platinum (Pt) (Fm$\bar{3}$m), (111) coherent twin boundary, 2% biaxial compressive strain in the plane | DFT (r2SCAN) (remark: not checked against measurements) | planar fault energy 116 mJ/m²
methyl-terminated OSG (SiCOH) with Me/Si ≈ 0.33 (Si$_{30}$C$_{10}$O$_{55}$H$_{30}$ cell), one N2 molecule | r²SCAN+rVV10 (remark: not checked against measurements; the glass is a bond-switching model; in some cells a structure isn't fully relaxed) | binding energy at the deepest site in the host (free gas as zero, negative if bound, median across 5 cells) -0.23 eV | ΔE$_{sol}$ with ZPE (most stable site, relative to the free gas, < 0 if bound, median of 5 cells) -0.21 eV
one Pt atom adsorbed on 2% biaxially tensile-strained free-standing pristine monolayer 1H-MoS$_{2}$, initial adsorption site, periodic layer of 81 atoms per supercell | r²SCAN+rVV10 | highest occupied molecular orbital (HOMO) energy with respect to the vacuum on the atom's side of the sheet -5.76 eV | energy of the lowest unoccupied state referenced to the atom-side vacuum level -4.57 eV
O loss from CH$_{3}$C(O)$_{2}$CHC(CH$_{3}$)O* to give acac* + O* on Cu(111), acac: acetylacetonate | harmonic transition-state theory on RPBE//rev-vdW-DF2 | log10 of the forward rate constant in s⁻¹ at 200 °C 11.4 | log10 of the forward rate constant in s⁻¹ at 300 °C 11.8 | log10 of the forward rate constant in s⁻¹ at 400 °C 12.0 | log10 of the site-normalized backward rate constant in s⁻¹ at unit coverages, 300 °C 4.6
the gas-phase dissociative ionization e⁻ + MgH(OMe) → MgH⁺ + OCH3 + 2 e⁻ | CCSD(T)//ωB97X-D3(BJ) (remark: not checked against measurements) | thermochemical threshold at 0 K 11.19 eV
Si3N4 on the polar faces of GaN, N atom (bonded to 1 H at 1.03 Å, 2 Si at 1.90 to 1.91 Å and 1 Ga at 2.11 Å; 4.0 Å from the defect's centre; 1.4 Å into the amorphous Si3N4 from the interface at the Ga face (0001) of GaN) at a Ga dangling bond (backed by three N) (charge +1; 1.1 Å into the GaN from the interface at the Ga face (0001) of GaN) in a stack | hybrid DFT (HSE06) (remark: one small model of the interface) | q_N (IAO, ground state) -0.85 e
Cu interstitial in a-TiO$_{2}$, +1 charge state, Fermi level at the middle of the gap, averaged over supercells using the most stable site in each | HSE06 on r²SCAN geometries (remark: not checked against measurements; a learned potential made the glass) | incorporation energy relative to an isolated Cu atom -3.66 eV
monolayer MoS2, removal of one surface atom as S(g), 1.40 nm² cell | r²SCAN+rVV10 (remark: not checked against measurements; an upper bound) | lowest removal energy found among the sites, with any ligands supplied by the surface 6.11 eV
Mo interstitial in a-Zr$_{2}$Al$_{2}$O$_{7}$, +5 charge state, Fermi level at the middle of the gap, averaged over supercells using the most stable site in each | HSE06 on r²SCAN geometries (remark: not checked against measurements; a learned potential made the glass) | incorporation energy relative to an isolated Mo atom -3.95 eV
bare NiAl(110) surface, surface Al atom (bonded to 6 Ni and 4 Al, and to Ga of the adsorbate; level with the adsorbate-free surface's top heavy atom) beside reacted GaEt3 (split into C4H10Ga (on Al and Ni) and C2H5 (on Al and Ni)), coverage = 1.08/nm2 | PBEsol ΔSCF on r²SCAN+rVV10 geometries (remark: its lab check passed, but had no case like this; its calibration, in a metal, may not carry over; other products may be lower) | Al 2p3/2 binding energy (referenced to the Fermi level, calibrated to one measured line) 72.55 eV
atomic O adsorbed on α-cristobalite SiO2(101) with 4.9 NH2 per nm², adsorbate loading of 0.61 per nm² | ωB97M-V//r²SCAN+rVV10 (remark: not checked against measurements; the surface is metastable, as it has a lower form; at best metastable, as a reacted form is lower in r2SCAN+rVV10) | ΔE$_{ads}$ (negative means binding) -1.95 eV | E$_{ad}$ referenced to 0.5 O$_{2}$ 0.72 eV
α-tin monoxide (P4/nmm), substitutional In impurity at the Sn site (In$_{Sn}$), best-case growth conditions for incorporation, μ_In = -0.38 eV and μ_Sn = 0 eV with the elemental standard states as zero | r²SCAN+rVV10 with HSE06 band edges + a hydrogenic model with r²SCAN's band mass (remark: an unsure finite-size correction; not checked against measurements) | energy of formation for net charge 0 with the electron chemical potential at the VBM 0.58 eV
CH$_{4}$-adsorbed hydroxylated wurtzite ZnO(0001) slab with 5.6 bridging OH/nm², not dissociated, surface concentration 0.92E14 cm-2 | HSE06-D3//r²SCAN+rVV10 (remark: not checked against measurements; the slab has an unscreened polarization field) | ΔE$_{ads}$ (negative means binding) -0.23 eV
surface decomposition of Ru(C$_{6}$H$_{6}$)* to Ru* + C$_{6}$H$_{6}$* over Ru(10$\bar{1}$5) | RPBE//rev-vdW-DF2 (remark: this method puts whole depositions too far uphill) | reaction energy with each species adsorbed separately 0.32 eV
substitutional N at the O site in a-InGaZnO with In:Ga:Zn = 2:2:1, former O site (originally 3 × In at 2.12/2.19/2.25 Å, 1 × Zn at 2.13 Å) | HSE06 (relaxed in HSE06) (remark: a learned potential made the glass; not checked against measurements, and a related check on crystals missed; one site in one model) | E$_{c}$ − ε(1+/0) 0.53 eV | E$_{c}$ − ε(0/1−) 1.16 eV | ε(1+/1−) − E$_{v}$ 1.61 eV | ε(1+/0) − E$_{v}$ 1.93 eV | ε(0/1−) − E$_{v}$ 1.30 eV
free-standing HfO$_{2}$ slab (parent phase: monoclinic P21/c, orientation: ($\bar{1}$11), cation layers: 5), surface oxygen replaced by chlorine (2 Cl per O), 1 O exchanged per side per 44 Å² | r²SCAN+rVV10 (remark: not checked against measurements) | surface relaxation of the metal-layer spacing d_1,2 compared with the bulk crystal (first layer outermost, mean of both surfaces) -0.6 % | surface relaxation of the metal-layer spacing d_2,3 compared with the bulk crystal (first layer outermost, mean of both surfaces) 0.2 %